Sc3BSn [Pm-3m]
functional: LDA
lowest optical phonon at the zone centre (negative if imaginary): 129.6 cm⁻¹

Pt6ZnSn [P4/mmm], -2.4% [001] uniaxial strain
functional: PBE
volume: 15.9 Å³ per atom